Simulation summary

crystal & symmetry & system & theory & remark & result \\
\hline
TaMo$_3$Se$_4$Te$_4$ & P1 & Te$_{Se}^{0}$ center (site 2 of 4), cell size N$_{atoms}$ = 24 & HSE03 & - & density of states N(E) averaged over approximately E$_F$ ± 0.4 eV 0.210 states/eV per atom \\
Sc$_4$RuPd$_3$ & P4/mmm & Fe$_{Ru}$ center, 1 in every 4 substituted & vdW-DF2 & doubtful: it includes the strain energy of another functional's geometry & energy of substitution 1.0 eV \\
Tl$_2$ZrBr$_6$(001) slab & C2/m & 12.2 Å thick film & optB88-vdW & - & surface energy per unit area 0.2 J/m2 \\
AgCd2AlSe4 & I-42m & (100) surface, 15.0 Å film & r2SCAN+D3(BJ)-ATM & doubtful: it includes the strain energy of another functional's geometry & surface energy per unit area 0.7 J/m2 \\
Sc$_5$Cu$_4$Al(110) slab & P4/mmm & 9.1 Å thick film & PBEsol & - & electron work function 3.6 eV \\
Ti$_4$AlSb(110) slab & C2/m & 3.4 Å thick film & HSE06 & - & computed bandgap 0.0 eV \\
La$_2$Zn$_5$Sn & P2$_1$/m & Ca$_{La}$ center (15-fold site), 1 in every 8 substituted & r2SCAN+rVV10 & - & energy of substitution 0.7 eV \\
Sn$_6$GeSi$_5$ & P3m1 & V$_{Sn}^{0}$ center (site 3 of 6), vs. pure elements, 36 atoms/cell & LDA & doubtful: it includes the strain energy of another functional's geometry & ΔE$_f$ 0.8 eV \\
Y2Fe3Al & P63/mmc & neutral Y-on-Fe antisite, 36-atom cell & PBEsol & - & mean outward displacement of first-shell atoms from the defect site 0.143 Å; max. displacement of host atoms 0.316 Å \\
CaMnCl6 & - & sheet & PBEsol & - & maximum atom-resolved spin moment 2.780 μB \\
HgZnS2 & R3m & (11-20) surface, 4.0 Å film & HSE06 & - & computed direct band gap 2.889 eV \\
Fe6Ga2Al & C2/m & - & PBEsol & - & density of states N(E) averaged over approximately E$_F$ ± 0.4 eV 0.698 states/eV per atom; spin polarisation near the Fermi level -25.80 %; maximum atom-resolved spin moment 2.297 μB \\
Co7Al & Fm-3m & Ir substituting for Co (next to 12 Co), 1 in 28 & N12 & - & density of states N(E) averaged over approximately E$_F$ ± 0.4 eV 1.443 states/eV per atom; spin polarisation near the Fermi level -52.47 %; net spin magnetic moment per cell 35.83 μB; maximum atom-resolved spin moment 1.505 μB \\
La2Cu3Al & P63/mmc & neutral Cu vacancy, 36-atom cell & BEEF-vdW & - & density of states N(E) averaged over approximately E$_F$ ± 0.4 eV 0.564 states/eV per atom \\
tetragonal SnO & - & Mo$_{Sn}$ center, 1 in every 16 substituted & r2SCAN+rVV10 & - & density of states N(E) averaged over approximately E$_F$ ± 0.4 eV 0.079 states/eV per atom; spin polarisation near the Fermi level 70.90 %; net spin magnetic moment per cell 3.938 μB \\
Cs$_2$PoI$_6$(111) slab & Fm-3m & 6.8 Å thick film & PBEsol & - & ionization energy 5.9 eV \\
Sc$_3$Ni$_4$Ge$_2$Si$_2$ & Immm & Cu$_{Ni}$ center, 12.5% Cu-doped & LDA & - & density of states N(E) averaged over approximately E$_F$ ± 0.4 eV 0.523 states/eV per atom \\
Pb₃SSeTe & P3m1 & neutral v_{Te} (site 1 of 2), 36-atom cell, from the pure elements & PBEsol & - & ΔE$_f$ 1.9 eV \\
BaNiO2 & Cmcm & (100) surface, 5.6 Å film & PBEsol & - & surface energy per unit area 1.0 J/m2 \\
CaNi$_4$Sb$_2$(001) slab & P4$_2$/mnm & 9.8 Å thick film & r2SCAN & - & surface energy per unit area 1.3 J/m2 \\
Ba$_2$AgPd$_3$Zn$_4$ & C222 & - & r2SCAN+SOC & doubtful: it includes the strain energy of another functional's geometry & excess enthalpy over a mechanical mixture of I4/mmm BaAg$_2$Zn$_2$ and I4/mmm BaPd$_2$Zn$_2$ 8.654 meV/atom \\
MnAlTe$_4$ & P2/m & 2D sheet, 2 ML & r2SCAN+rVV10 & doubtful & density of states N(E) averaged over approximately E$_F$ ± 0.2 eV 0.405 states/eV per atom \\
Mg$_2$Ge & P4/nmm & Pb$_{Mg}$ center (12-fold site), 1 in every 16 substituted & LDA & - & density of states N(E) averaged over approximately E$_F$ ± 0.4 eV 0.278 states/eV per atom \\
LaPtGa2Ge & Fmm2 & - & r2SCAN & - & computed bandgap 0.0 eV \\